DFT results

In₄ScAlN₆ (space group Cm, #8)
functional: HSEsol
remark: doubtful: it includes the strain energy of another functional's geometry
mixing energy relative to In₂AlN₃ and In₂ScN₃ in the Cmc21 structure: 12.70 meV per atom